CuTaN2 [P21/m] by PBEsol → formation energy -0.63 eV per atom
tetragonal BiThPo [P4/nmm, No. 129] by phonons alone in r²SCAN, at 300 K → mean free path of electrons at 300 K in r2SCAN 9.1 nm
monoclinic lithium chromium tin selenide LiCrSnSe4 [P2/m, No. 10] by r²SCAN+rVV10, averaged at 300 K → mean hole mass 1.04 mₑ
beta-plumbous oxide by PBEsol, of the electrons alone, at long wavelengths → refractive index 2.636, birefringence 0.223; vs measured: refractive index = 2.61 (massicot, at 589 nm), size of the birefringence = 0.2 (massicot, at 671 nm, greatest minus least index, Li light)